{"formula": "amorphous InGaZnO4 of low density (5.53 g/cm³)", "case": "In atom (bonded to 6 O at 2.08 to 2.47 Å), defect-free, quenched sample 1", "xc": "LAK on r2SCAN geometries", "remark": "such values missed their lab check, which had only other elements; a learned potential made the glass", "¹¹⁵In C_Q [MHz]": 178}
{"formula": "amorphous InGaZnO_x (In/Ga/Zn molar ratio 1/1/4)", "case": "In atom (bonded to 6 O; 3.35 Å from the defect) at interstitial H (charge -1; as a hydroxyl; nearest metals Zn at 2.4 Å, Zn at 2.4 Å, Ga at 3.1 Å, In at 3.4 Å and Ga at 3.4 Å)", "xc": "LAK on r2SCAN geometries", "remark": "such values missed their lab check, which had only other elements; a learned potential made the glass; metals trap two of the electrons, and in HSE06 such forms are almost never as stable as charge +1", "¹¹⁵In C_Q [MHz]": -169}
{"formula": "amorphous InGaZnO_x (In/Ga/Zn molar ratio 10/1/1)", "case": "In atom (with a share of the trapped electrons; neighbours O at 2.15, 2.17, 2.24 and 2.28 Å; nearest metal In at 3.05 Å; 2.03 Å from the defect) at an O vacancy (charge 0; the missing O was bonded to 4 In; nearest metals In at 2.0 Å, In at 2.0 Å, In at 2.5 Å, In at 3.0 Å and Zn at 3.4 Å)", "xc": "r2SCAN", "remark": "such values missed their lab check, which had only other elements; a learned potential made the glass; it may ionize in a larger cell", "¹¹⁵In C_Q [MHz]": -148, "asymmetry η_Q of the quadrupole coupling tensor": 0.56}
{"formula": "amorphous InGaZnO_x (In/Ga/Zn molar ratio 2/1/2)", "case": "In atom (bonded to 5 O; 3.68 Å from the defect) at an O vacancy (charge 0; the missing O was bonded to 1 In, 1 Ga and 1 Zn; nearest metals Ga at 1.6 Å, Zn at 1.6 Å, In at 2.0 Å, In at 3.5 Å and Ga at 3.6 Å)", "xc": "HSE06 on r2SCAN geometries", "remark": "such values missed their lab check, which had only other elements; a learned potential made the glass", "¹¹⁵In C_Q [MHz]": -173}
{"formula": "amorphous InGaZnO_x (In/Ga/Zn molar ratio 3/1/2)", "case": "In atom (bonded to 5 O at 2.07 to 2.16 Å), melt-quench model no. 3, without defects", "xc": "LAK on r2SCAN geometries", "remark": "such values missed their lab check, which had only other elements; a learned potential made the glass", "¹¹⁵In C_Q [MHz]": 164}
{"formula": "amorphous In-Ga-Zn oxide (In:Ga:Zn = 3:1:1)", "case": "In atom (bonded to 5 O; 3.41 Å from the defect) at interstitial H (charge +1; as a hydroxyl; nearest metals In at 2.4 Å, In at 2.8 Å, Zn at 2.8 Å, In at 2.8 Å and In at 2.9 Å)", "xc": "LAK on r2SCAN geometries", "remark": "such values missed their lab check, which had only other elements; a learned potential made the glass", "¹¹⁵In C_Q [MHz]": -82}
{"formula": "amorphous InGaZnO_x (In/Ga/Zn molar ratio 2/1/1)", "case": "In atom (bonded to 5 O; 3.00 Å from the defect) at interstitial H (charge -1; as a hydroxyl; nearest metals In at 2.5 Å, Zn at 2.6 Å, Ga at 2.6 Å, In at 2.6 Å and In at 3.0 Å)", "xc": "r2SCAN", "remark": "such values missed their lab check, which had only other elements; a learned potential made the glass; it may ionize in a larger cell; metals trap two of the electrons, and in HSE06 such forms are almost never as stable as charge +1; includes a lasting rearrangement of the glass", "¹¹⁵In C_Q [MHz]": -147, "asymmetry η_Q of the quadrupole coupling tensor": 0.67}
{"formula": "amorphous In-Zn mixed oxide with a molar In-to-Zn ratio of 1:1", "case": "In atom (bonded to 5 O; 2.86 Å from the defect) at interstitial H (charge +1; as a hydroxyl; nearest metals Zn at 2.4 Å, In at 2.5 Å, Zn at 2.6 Å, In at 2.6 Å and In at 2.7 Å)", "xc": "HSE06 on r2SCAN geometries", "remark": "such values missed their lab check, which had only other elements; a learned potential made the glass", "¹¹⁵In C_Q [MHz]": 107}
{"formula": "amorphous InGaZnO_x (In/Ga/Zn molar ratio 4/2/3)", "case": "In atom (bonded to 5 O; 3.79 Å from the defect) at an O vacancy (charge 0; the missing O was bonded to 4 In; nearest metals In at 2.2 Å, In at 2.2 Å, In at 2.4 Å, In at 2.4 Å and In at 3.1 Å)", "xc": "LAK on r2SCAN geometries", "remark": "such values missed their lab check, which had only other elements; a learned potential made the glass", "¹¹⁵In C_Q [MHz]": -189}
{"formula": "In2O3 (amorphous)", "case": "In atom (bonded to 6 O at 2.11 to 2.27 Å), melt-quench model no. 1, without defects", "xc": "r2SCAN", "remark": "such values missed their lab check, which had only other elements; a learned potential made the glass", "¹¹⁵In C_Q [MHz]": -69, "asymmetry η_Q of the quadrupole coupling tensor": 0.47}
{"formula": "amorphous InGaZnO_x (In/Ga/Zn molar ratio 5/1/6)", "case": "In atom (bonded to 5 O; 2.04 Å from the defect) at an O vacancy holding one H (charge -1; as H on metal; the missing O was bonded to 1 In and 3 Zn; nearest metals Zn at 1.6 Å, Zn at 1.8 Å, In at 2.0 Å, Zn at 2.2 Å and Zn at 3.1 Å)", "xc": "HSE06 on r2SCAN geometries", "remark": "such values missed their lab check, which had only other elements; a learned potential made the glass; it may ionize in a larger cell; metals trap two of the electrons, and in HSE06 such forms are almost never as stable as charge +1", "¹¹⁵In C_Q [MHz]": 265}
{"formula": "amorphous In-Zn mixed oxide with a molar In-to-Zn ratio of 1:2", "case": "In atom (bonded to 5 O; to 6 O without the defect; 4.00 Å from the defect) at interstitial H (charge -1; as H on metal; nearest metals Zn at 1.6 Å, Zn at 1.8 Å, Zn at 2.3 Å, Zn at 3.1 Å and In at 3.3 Å)", "xc": "HSE06 on r2SCAN geometries", "remark": "such values missed their lab check, which had only other elements; a learned potential made the glass; usually not the lowest form at this charge; includes a lasting rearrangement of the glass", "¹¹⁵In C_Q [MHz]": 184}
{"formula": "amorphous In-Zn oxide (In:Zn = 5:1)", "case": "In atom (bonded to 5 O; 2.65 Å from the defect) at an O vacancy holding two H (charge +2; as one H on metal and a hydroxyl; the missing O was bonded to 3 In; nearest metals In at 2.1 Å, In at 2.1 Å, In at 2.3 Å, In at 3.4 Å and In at 3.6 Å)", "xc": "LAK on r2SCAN geometries", "remark": "such values missed their lab check, which had only other elements; a learned potential made the glass; includes a lasting rearrangement of the glass", "¹¹⁵In C_Q [MHz]": 251}
{"formula": "amorphous In-Ga mixed oxide with a molar In-to-Ga ratio of 1:1", "case": "In atom (bonded to 6 O; 3.86 Å from the defect) at interstitial H (charge -1; as H on metal; nearest metals Ga at 1.6 Å, Ga at 2.5 Å, Ga at 2.5 Å, In at 2.9 Å and Ga at 3.2 Å)", "xc": "HSE06 on r2SCAN geometries", "remark": "such values missed their lab check, which had only other elements; a learned potential made the glass; usually not the lowest form at this charge", "¹¹⁵In C_Q [MHz]": -188}
{"formula": "amorphous In-Ga mixed oxide with a molar In-to-Ga ratio of 3:1", "case": "In atom (bonded to 6 O; 3.26 Å from the defect) at an O vacancy holding two H (charge +2; as one H on metal and a hydroxyl; the missing O was bonded to 2 In and 2 Ga; nearest metals Ga at 2.0 Å, In at 2.2 Å, Ga at 2.2 Å, In at 2.7 Å and Ga at 3.4 Å)", "xc": "HSE06 on r2SCAN geometries", "remark": "such values missed their lab check, which had only other elements; a learned potential made the glass; the sign means little, as η is near 1", "¹¹⁵In C_Q [MHz]": -114}
{"formula": "amorphous InGaZnO_x (In/Ga/Zn molar ratio 3/2/1)", "case": "In atom (bonded to 6 O; 3.60 Å from the defect) at interstitial H (charge +1; as a hydroxyl; nearest metals In at 2.4 Å, In at 2.6 Å, Ga at 2.6 Å, Ga at 2.6 Å and Zn at 2.7 Å)", "xc": "HSE06 on r2SCAN geometries", "remark": "such values missed their lab check, which had only other elements; a learned potential made the glass", "¹¹⁵In C_Q [MHz]": 56}
{"formula": "amorphous InGaZnO_x (In/Ga/Zn molar ratio 1/3/6)", "case": "In atom (bonded to 6 O; 2.68 Å from the defect) at interstitial H (charge -1; as a hydroxyl; nearest metals Zn at 2.4 Å, Zn at 2.7 Å, In at 2.7 Å, In at 2.7 Å and In at 2.8 Å)", "xc": "HSE06 on r2SCAN geometries", "remark": "such values missed their lab check, which had only other elements; a learned potential made the glass; metals trap two of the electrons, and in HSE06 such forms are almost never as stable as charge +1; includes a lasting rearrangement of the glass", "¹¹⁵In C_Q [MHz]": -350}
{"formula": "amorphous InGaZnO_x (In/Ga/Zn molar ratio 2/2/1)", "case": "In atom (bonded to 5 O; 2.66 Å from the defect) at interstitial H (charge -1; as a hydroxyl; nearest metals Zn at 2.5 Å, In at 2.7 Å, In at 2.8 Å, Ga at 2.9 Å and Zn at 2.9 Å)", "xc": "r2SCAN", "remark": "such values missed their lab check, which had only other elements; a learned potential made the glass; it may ionize in a larger cell; metals trap two of the electrons, and in HSE06 such forms are almost never as stable as charge +1; includes a lasting rearrangement of the glass", "¹¹⁵In C_Q [MHz]": -161, "asymmetry η_Q of the quadrupole coupling tensor": 0.51}
{"formula": "amorphous In-Ga-Zn oxide (In:Ga:Zn = 1:2:1)", "case": "In atom (bonded to 6 O; 3.32 Å from the defect) at an O vacancy (charge +2; the missing O was bonded to 2 In and 1 Ga; nearest metals In at 2.4 Å, Ga at 2.6 Å, Ga at 2.8 Å, In at 3.0 Å and Ga at 3.2 Å)", "xc": "r2SCAN", "remark": "such values missed their lab check, which had only other elements; a learned potential made the glass", "¹¹⁵In C_Q [MHz]": -232, "asymmetry η_Q of the quadrupole coupling tensor": 0.69}
{"formula": "amorphous InGaZnO_x (In/Ga/Zn molar ratio 4/1/1)", "case": "In atom (bonded to 5 O; 3.50 Å from the defect) at interstitial H (charge -1; as a hydroxyl; nearest metals In at 2.5 Å, Zn at 2.6 Å, In at 2.7 Å, In at 2.7 Å and In at 3.0 Å)", "xc": "r2SCAN", "remark": "such values missed their lab check, which had only other elements; a learned potential made the glass; it may ionize in a larger cell; metals trap two of the electrons, and in HSE06 such forms are almost never as stable as charge +1", "¹¹⁵In C_Q [MHz]": 249, "asymmetry η_Q of the quadrupole coupling tensor": 0.40}